Simulation summary

When a tungsten interstitial in monoclinic HfO2 [P2_1/c] (net spin 0 μB at charge +2 and 1 μB at charge +1) is calculated with r²SCAN + one-dimensional multiphonon theory with HSE06 coupling (remark: the carrier changes its orbital on the way; from an extrapolated curve; near or past the s-wave limit, so it only shows fast capture; depends on where the coupling is taken; such values missed their lab check badly, and real capture can be far faster), the direct multiphonon capture cross-section at 300 K (electron capture at charge +2) is 9.4e-14 cm².
We ran HISS + one-dimensional multiphonon theory with HSE06 coupling on rhodium on the titanium site in tetragonal SrTiO3 (net spin 2 μB at charge +1 and 1 μB at charge 0) (remark: depends on the cell's size; may include a distortion of the host itself; from an extrapolated curve; other routes probably dominate; such values missed their lab check badly, and real capture can be far faster) and found that its direct multiphonon capture cross-section at 300 K (electron capture at charge +1) is 3e-24 cm².
We ran HSE06 + one-dimensional multiphonon theory on Fe on Ti's site in anatase TiO2 [I41/amd] (net spin 4 μB at charge 0 and 5 μB at charge -1) (remark: other routes probably dominate; depends on where the coupling is taken; such values missed their lab check badly, and real capture can be far faster) and found that its direct multiphonon capture cross-section at 300 K (electron capture at charge 0) is 2.5e-20 cm², its direct multiphonon capture cross-section at 150 K (electron capture at charge 0) is 1.2e-20 cm², its direct multiphonon capture cross-section at 450 K (electron capture at charge 0) is 6.9e-20 cm², its direct multiphonon capture coefficient at 300 K (electron capture at charge 0) is 3.2e-13 cm³/s and its activation energy of the capture cross-section near 300 K (electron capture at charge 0) is 0.05 eV.
When the oxygen–hafnium complex (O(i)–Hf(Si)) in β-Si3N4 (net spin 1 μB at charge -1 and 0 μB at charge -2, in a metastable form at charge -2) is calculated with HSE06 + one-dimensional multiphonon theory (remark: one charge is never the lowest (negative U); such values missed their lab check badly, and real capture can be far faster), the direct multiphonon capture cross-section at 300 K (electron capture at charge -1) is 1.9e-23 cm², the direct multiphonon capture cross-section at 450 K (electron capture at charge -1) is 3.6e-22 cm², the direct multiphonon capture coefficient at 300 K (electron capture at charge -1) is 2.6e-16 cm³/s and the activation energy of the capture cross-section near 300 K (electron capture at charge -1) is 0.18 eV.